According to binary-encounter-Bethe (BEB) theory on Hartree-Fock orbitals with an ωB97M-V threshold, gaseous C6H5Cl (name: chlorobenzene) (remark: not checked against measurements) has a Maxwellian-averaged ionization rate coefficient at an electron temperature of 2 eV of 4.5e-16 m³/s, a Maxwellian-averaged ionization rate coefficient at an electron temperature of 3 eV of 3.3e-15 m³/s, a Maxwellian-averaged ionization rate coefficient at an electron temperature of 5 eV of 2e-14 m³/s and a Maxwellian-averaged ionization rate coefficient at an electron temperature of 10 eV of 1e-13 m³/s. At the binary-encounter-Bethe (BEB) theory on Hartree-Fock orbitals with an ωB97M-V threshold level, gaseous HfS (name: hafnium monosulfide) (remark: not checked against measurements; Hartree-Fock's electronic state may differ from DFT's) shows a Maxwellian-averaged ionization rate coefficient at an electron temperature of 2 eV of 1.2e-15 m³/s, a Maxwellian-averaged ionization rate coefficient at an electron temperature of 3 eV of 6.8e-15 m³/s, a Maxwellian-averaged ionization rate coefficient at an electron temperature of 5 eV of 3e-14 m³/s and a Maxwellian-averaged ionization rate coefficient at an electron temperature of 10 eV of 1.1e-13 m³/s. According to binary-encounter-Bethe (BEB) theory on Hartree-Fock orbitals with an ωB97M-V threshold, gaseous FeCl(CO)2 (name: dicarbonylchloroiron) (remark: not checked against measurements; Hartree-Fock's electronic state may differ from DFT's; a ground state's spin is unsure) has a Maxwellian-averaged ionization rate coefficient at an electron temperature of 2 eV of 2.7e-16 m³/s, a Maxwellian-averaged ionization rate coefficient at an electron temperature of 3 eV of 2e-15 m³/s, a Maxwellian-averaged ionization rate coefficient at an electron temperature of 5 eV of 1.3e-14 m³/s and a Maxwellian-averaged ionization rate coefficient at an electron temperature of 10 eV of 6.7e-14 m³/s. According to binary-encounter-Bethe (BEB) theory on Hartree-Fock orbitals with an ωB97M-V threshold, gaseous CoF2Cl (name: chlorodifluorocobalt) (remark: not checked against measurements; Hartree-Fock's electronic state may differ from DFT's) has a Maxwellian-averaged ionization rate coefficient at an electron temperature of 2 eV of 4.2e-17 m³/s, a Maxwellian-averaged ionization rate coefficient at an electron temperature of 3 eV of 5.4e-16 m³/s, a Maxwellian-averaged ionization rate coefficient at an electron temperature of 5 eV of 5.1e-15 m³/s and a Maxwellian-averaged ionization rate coefficient at an electron temperature of 10 eV of 3.5e-14 m³/s. At the binary-encounter-Bethe (BEB) theory on Hartree-Fock orbitals with an ωB97M-V threshold level, gaseous Ga(vinyl)2 (name: divinylgallium) (remark: not checked against measurements) shows a Maxwellian-averaged ionization rate coefficient at an electron temperature of 2 eV of 7.9e-16 m³/s, a Maxwellian-averaged ionization rate coefficient at an electron temperature of 3 eV of 4.5e-15 m³/s, a Maxwellian-averaged ionization rate coefficient at an electron temperature of 5 eV of 2.3e-14 m³/s and a Maxwellian-averaged ionization rate coefficient at an electron temperature of 10 eV of 1e-13 m³/s. At the binary-encounter-Bethe (BEB) theory on Hartree-Fock orbitals with an ωB97M-V threshold level, gaseous CuCp2 (name: bis(cyclopentadienyl)copper) (remark: not checked against measurements; its ionization threshold is unsure; Hartree-Fock's electronic state may differ from DFT's) shows a Maxwellian-averaged ionization rate coefficient at an electron temperature of 2 eV of 1.3e-15 m³/s, a Maxwellian-averaged ionization rate coefficient at an electron temperature of 3 eV of 7.7e-15 m³/s, a Maxwellian-averaged ionization rate coefficient at an electron temperature of 5 eV of 3.9e-14 m³/s and a Maxwellian-averaged ionization rate coefficient at an electron temperature of 10 eV of 1.8e-13 m³/s. According to binary-encounter-Bethe (BEB) theory on Hartree-Fock orbitals with an ωB97M-V threshold, gaseous GeCp(OH) (name: (cyclopentadienyl)(hydroxo)germanium) (remark: not checked against measurements) has a Maxwellian-averaged ionization rate coefficient at an electron temperature of 2 eV of 7.6e-16 m³/s, a Maxwellian-averaged ionization rate coefficient at an electron temperature of 3 eV of 4.9e-15 m³/s, a Maxwellian-averaged ionization rate coefficient at an electron temperature of 5 eV of 2.6e-14 m³/s and a Maxwellian-averaged ionization rate coefficient at an electron temperature of 10 eV of 1.2e-13 m³/s. According to binary-encounter-Bethe (BEB) theory on Hartree-Fock orbitals with an ωB97M-V threshold, gaseous Sb(SH)2 (name: bis(sulfanyl)antimony) (remark: not checked against measurements) has a Maxwellian-averaged ionization rate coefficient at an electron temperature of 2 eV of 8.7e-16 m³/s, a Maxwellian-averaged ionization rate coefficient at an electron temperature of 3 eV of 5.3e-15 m³/s, a Maxwellian-averaged ionization rate coefficient at an electron temperature of 5 eV of 2.7e-14 m³/s and a Maxwellian-averaged ionization rate coefficient at an electron temperature of 10 eV of 1.1e-13 m³/s. According to binary-encounter-Bethe (BEB) theory on Hartree-Fock orbitals with an ωB97M-V threshold, gaseous TaOCl3 (name: trichlorooxotantalum) (remark: not checked against measurements; Hartree-Fock's electronic state may differ from DFT's) has a Maxwellian-averaged ionization rate coefficient at an electron temperature of 2 eV of 1.5e-16 m³/s, a Maxwellian-averaged ionization rate coefficient at an electron temperature of 3 eV of 1.7e-15 m³/s, a Maxwellian-averaged ionization rate coefficient at an electron temperature of 5 eV of 1.4e-14 m³/s and a Maxwellian-averaged ionization rate coefficient at an electron temperature of 10 eV of 8.4e-14 m³/s. At the binary-encounter-Bethe (BEB) theory on Hartree-Fock orbitals with an ωB97M-V threshold level, gaseous GaMe3(NHMe2) (name: (dimethylamine)trimethylgallium) (remark: not checked against measurements) shows a Maxwellian-averaged ionization rate coefficient at an electron temperature of 2 eV of 6.3e-16 m³/s, a Maxwellian-averaged ionization rate coefficient at an electron temperature of 3 eV of 4.5e-15 m³/s, a Maxwellian-averaged ionization rate coefficient at an electron temperature of 5 eV of 2.7e-14 m³/s and a Maxwellian-averaged ionization rate coefficient at an electron temperature of 10 eV of 1.4e-13 m³/s. According to binary-encounter-Bethe (BEB) theory on Hartree-Fock orbitals with an ωB97M-V threshold, gaseous CClI3 (name: chlorotriiodomethane) (remark: not checked against measurements) has a Maxwellian-averaged ionization rate coefficient at an electron temperature of 2 eV of 9e-16 m³/s, a Maxwellian-averaged ionization rate coefficient at an electron temperature of 3 eV of 6.6e-15 m³/s, a Maxwellian-averaged ionization rate coefficient at an electron temperature of 5 eV of 3.8e-14 m³/s and a Maxwellian-averaged ionization rate coefficient at an electron temperature of 10 eV of 1.7e-13 m³/s. According to binary-encounter-Bethe (BEB) theory on Hartree-Fock orbitals with an ωB97M-V threshold, gaseous B(CF3)3 (name: tris(trifluoromethyl)borane) (remark: not checked against measurements; its ionization threshold is unsure) has a Maxwellian-averaged ionization rate coefficient at an electron temperature of 2 eV of 2e-17 m³/s, a Maxwellian-averaged ionization rate coefficient at an electron temperature of 3 eV of 3.4e-16 m³/s, a Maxwellian-averaged ionization rate coefficient at an electron temperature of 5 eV of 4.4e-15 m³/s and a Maxwellian-averaged ionization rate coefficient at an electron temperature of 10 eV of 4.2e-14 m³/s. At the binary-encounter-Bethe (BEB) theory on Hartree-Fock orbitals with an ωB97M-V threshold level, gaseous Cu(thd) (name: (2,2,6,6-tetramethyl-3,5-heptanedionato)copper) (remark: not checked against measurements; its ionization threshold is unsure; Hartree-Fock's electronic state may differ from DFT's) shows a Maxwellian-averaged ionization rate coefficient at an electron temperature of 2 eV of 6.5e-16 m³/s, a Maxwellian-averaged ionization rate coefficient at an electron temperature of 3 eV of 4.7e-15 m³/s, a Maxwellian-averaged ionization rate coefficient at an electron temperature of 5 eV of 3.1e-14 m³/s and a Maxwellian-averaged ionization rate coefficient at an electron temperature of 10 eV of 1.8e-13 m³/s. According to binary-encounter-Bethe (BEB) theory on Hartree-Fock orbitals with an ωB97M-V threshold, gaseous ReO2Br (name: bromodioxorhenium) (remark: not checked against measurements; Hartree-Fock's electronic state may differ from DFT's) has a Maxwellian-averaged ionization rate coefficient at an electron temperature of 2 eV of 1.6e-16 m³/s, a Maxwellian-averaged ionization rate coefficient at an electron temperature of 3 eV of 1.5e-15 m³/s, a Maxwellian-averaged ionization rate coefficient at an electron temperature of 5 eV of 1.1e-14 m³/s and a Maxwellian-averaged ionization rate coefficient at an electron temperature of 10 eV of 6.2e-14 m³/s. At the binary-encounter-Bethe (BEB) theory on Hartree-Fock orbitals with an ωB97M-V threshold level, gaseous Te(NCO)2 (name: bis(isocyanato)tellurium) (remark: not checked against measurements) shows a Maxwellian-averaged ionization rate coefficient at an electron temperature of 2 eV of 3.8e-16 m³/s, a Maxwellian-averaged ionization rate coefficient at an electron temperature of 3 eV of 2.6e-15 m³/s, a Maxwellian-averaged ionization rate coefficient at an electron temperature of 5 eV of 1.5e-14 m³/s and a Maxwellian-averaged ionization rate coefficient at an electron temperature of 10 eV of 7.8e-14 m³/s. According to binary-encounter-Bethe (BEB) theory on Hartree-Fock orbitals with an ωB97M-V threshold, gaseous GaFBr2 (name: dibromofluorogallium) (remark: not checked against measurements) has a Maxwellian-averaged ionization rate coefficient at an electron temperature of 2 eV of 1.8e-16 m³/s, a Maxwellian-averaged ionization rate coefficient at an electron temperature of 3 eV of 1.8e-15 m³/s, a Maxwellian-averaged ionization rate coefficient at an electron temperature of 5 eV of 1.3e-14 m³/s and a Maxwellian-averaged ionization rate coefficient at an electron temperature of 10 eV of 7.2e-14 m³/s.